First-principles data

When ScAl2InN4 (space group R-3m) is calculated with DFT-LDA (remark: doubtful: it includes the strain energy of another functional's geometry), the mixing energy relative to Sc3InN4 and Al3InN4 in the R-3m structure is 21.03 meV atom⁻¹.